With r2SCAN+rVV10, we obtain for ZnBe₃Se₄ in P4̄3m a r2SCAN Boltzmann-transport lattice thermal conductivity κl along the best-conducting direction at 300 K of 29.44 W/(m·K).
With r2SCAN+rVV10, we obtain for ordered ZnSe₀.₂₅S₀.₇₅ in Pmn2₁ a r2SCAN Boltzmann-transport lattice thermal conductivity κl along the best-conducting direction at 300 K of 20.58 W/(m·K).
Calculations on thortveitite (Sc2Si2O7) in C2/m with DFT (r2SCAN) yield a r2SCAN Boltzmann-transport lattice thermal conductivity κl along the best-conducting direction at 300 K of 10.90 W/(m·K).
With DFT (r2SCAN), we obtain for ThNF (thorium nitride fluoride) in R3̄m a r2SCAN Boltzmann-transport lattice thermal conductivity κl along the best-conducting direction at 300 K of 10.35 W/(m·K).
With DFT (r2SCAN), we obtain for ZnSnN₂ (zinc tin nitride) in P3m1 (temperature: 300) a r2SCAN Boltzmann-transport lattice thermal conductivity κl along the best-conducting direction at 300 K of 8.18 W/(m·K), an average lattice thermal conductivity κL at 300 K without isotope scattering (Boltzmann transport equation, r2SCAN) of 7.75 W/(m·K), a fractional four-phonon contribution to the inverse lifetime of heat-carrying phonons at 300 K from Boltzmann transport theory at the r2SCAN level of 11.0 %, a cutoff MFP giving half of the total lattice thermal conductivity at 300 K by the BTE with the r2SCAN meta-GGA of 35.9 nm, a lattice thermal conductivity along the a axis at 300 K from the Boltzmann transport equation with r2SCAN of 7.37 W/(m·K) and a component of the lattice thermal conductivity tensor along b at 300 K (DFT-r2SCAN, BTE) of 7.37 W/(m·K).
Calculations on InGeO₃ in P3̄1m with DFT (r2SCAN) yield a r2SCAN Boltzmann-transport lattice thermal conductivity κl along the best-conducting direction at 300 K of 23.51 W/(m·K).
Calculations on stannite copper cadmium germanium sulfide (temperature: 300) with DFT (r2SCAN) yield a r2SCAN Boltzmann-transport lattice thermal conductivity κl along the best-conducting direction at 300 K of 5.42 W/(m·K), an average lattice thermal conductivity κL at 300 K without isotope scattering (Boltzmann transport equation, r2SCAN) of 5.14 W/(m·K), a fractional four-phonon contribution to the inverse lifetime of heat-carrying phonons at 300 K from Boltzmann transport theory at the r2SCAN level of 19.5 %, a cutoff MFP giving half of the total lattice thermal conductivity at 300 K by the BTE with the r2SCAN meta-GGA of 115.0 nm, a lattice thermal conductivity along the a axis at 300 K from the Boltzmann transport equation with r2SCAN of 5.42 W/(m·K) and a component of the lattice thermal conductivity tensor along b at 300 K (DFT-r2SCAN, BTE) of 5.42 W/(m·K).
Calculations on Mg₂Zn₃SeS₄ in I4̄m2 with r2SCAN+rVV10 yield a r2SCAN Boltzmann-transport lattice thermal conductivity κl along the best-conducting direction at 300 K of 15.51 W/(m·K).
Calculations on BiCu₃Se₄ in Cm (temperature: 300) with DFT (r2SCAN) (remark: without scattering by electrons; metallic, and in good metals electrons carry most of the heat; the lattice part leaves out scattering by electrons, so may be too high) yield a r2SCAN Boltzmann-transport lattice thermal conductivity κl along the best-conducting direction at 300 K of 1.47 W/(m·K), an average lattice thermal conductivity κL at 300 K without isotope scattering (Boltzmann transport equation, r2SCAN) of 1.22 W/(m·K), a lattice thermal conductivity along the a axis at 300 K from the Boltzmann transport equation with r2SCAN of 1.45 W/(m·K), a component of the lattice thermal conductivity tensor along b at 300 K (DFT-r2SCAN, BTE) of 1.47 W/(m·K) and a κL along c at 300 K (r2SCAN-BTE) of 0.76 W/(m·K).
Calculations on AgCuAl₂S₄ in I4̄ (temperature: 300) with DFT (r2SCAN) yield a r2SCAN Boltzmann-transport lattice thermal conductivity κl along the best-conducting direction at 300 K of 2.09 W/(m·K), an average lattice thermal conductivity κL at 300 K without isotope scattering (Boltzmann transport equation, r2SCAN) of 1.99 W/(m·K), a fractional four-phonon contribution to the inverse lifetime of heat-carrying phonons at 300 K from Boltzmann transport theory at the r2SCAN level of 22.9 %, a cutoff MFP giving half of the total lattice thermal conductivity at 300 K by the BTE with the r2SCAN meta-GGA of 57.4 nm, a lattice thermal conductivity along the a axis at 300 K from the Boltzmann transport equation with r2SCAN of 2.09 W/(m·K) and a component of the lattice thermal conductivity tensor along b at 300 K (DFT-r2SCAN, BTE) of 2.09 W/(m·K).
With DFT (r2SCAN), we obtain for SrZnO₂ (strontium zincate) in Pnma a r2SCAN Boltzmann-transport lattice thermal conductivity κl along the best-conducting direction at 300 K of 6.50 W/(m·K).
With DFT (r2SCAN), we obtain for Y₃CoO₆ in R3̄ (temperature: 300) a r2SCAN Boltzmann-transport lattice thermal conductivity κl along the best-conducting direction at 300 K of 12.81 W/(m·K), an average lattice thermal conductivity κL at 300 K without isotope scattering (Boltzmann transport equation, r2SCAN) of 11.63 W/(m·K), a fractional four-phonon contribution to the inverse lifetime of heat-carrying phonons at 300 K from Boltzmann transport theory at the r2SCAN level of 2.1 %, a cutoff MFP giving half of the total lattice thermal conductivity at 300 K by the BTE with the r2SCAN meta-GGA of 110.6 nm, a lattice thermal conductivity along the a axis at 300 K from the Boltzmann transport equation with r2SCAN of 12.81 W/(m·K) and a component of the lattice thermal conductivity tensor along b at 300 K (DFT-r2SCAN, BTE) of 12.81 W/(m·K).
With DFT (r2SCAN), we obtain for TiSn₂O₆ in P4₂/mnm a r2SCAN Boltzmann-transport lattice thermal conductivity κl along the best-conducting direction at 300 K of 21.24 W/(m·K).
Calculations on ZnIn₂SnP₄ in I4̄ (temperature: 300) with DFT (r2SCAN) yield a r2SCAN Boltzmann-transport lattice thermal conductivity κl along the best-conducting direction at 300 K of 41.97 W/(m·K), an average lattice thermal conductivity κL at 300 K without isotope scattering (Boltzmann transport equation, r2SCAN) of 43.48 W/(m·K), a fractional four-phonon contribution to the inverse lifetime of heat-carrying phonons at 300 K from Boltzmann transport theory at the r2SCAN level of 20.2 %, a cutoff MFP giving half of the total lattice thermal conductivity at 300 K by the BTE with the r2SCAN meta-GGA of 497.1 nm, a lattice thermal conductivity along the a axis at 300 K from the Boltzmann transport equation with r2SCAN of 41.97 W/(m·K) and a component of the lattice thermal conductivity tensor along b at 300 K (DFT-r2SCAN, BTE) of 41.97 W/(m·K).
Calculations on HgIn₂S₄ (mercury thioindate) in Fd3̄m with DFT (r2SCAN) yield a r2SCAN Boltzmann-transport lattice thermal conductivity κl along the best-conducting direction at 300 K of 1.59 W/(m·K).
Calculations on BiGeTe₃ in R3̄ (temperature: 300) with r2SCAN+D4 yield a r2SCAN Boltzmann-transport lattice thermal conductivity κl along the best-conducting direction at 300 K of 2.68 W/(m·K), an average lattice thermal conductivity κL at 300 K without isotope scattering (Boltzmann transport equation, r2SCAN) of 2.04 W/(m·K), a fractional four-phonon contribution to the inverse lifetime of heat-carrying phonons at 300 K from Boltzmann transport theory at the r2SCAN level of 9.7 %, a cutoff MFP giving half of the total lattice thermal conductivity at 300 K by the BTE with the r2SCAN meta-GGA of 47.2 nm, a lattice thermal conductivity along the a axis at 300 K from the Boltzmann transport equation with r2SCAN of 2.68 W/(m·K) and a component of the lattice thermal conductivity tensor along b at 300 K (DFT-r2SCAN, BTE) of 2.68 W/(m·K).